DFT results

At the PBEsol on HSE06 geometries level, Al on Hf's site next to Y on Hf's site in HfO2 (space group Pca21) (charge -1, spin 1/2, about C1 symmetry, nucleus: Hf with 7 O at 2.06 to 2.22 Å, 3.58 Å from the atom with the most spin) (remark: this charge is never the stable one; the electron may be partly the host's own; the isotropic part lacks core polarization) shows an isotropic ¹⁷⁷Hf hyperfine coupling a of -10.1 MHz and an axial ¹⁷⁷Hf hyperfine coupling b (A∥ = a + 2b) of 0.20 MHz.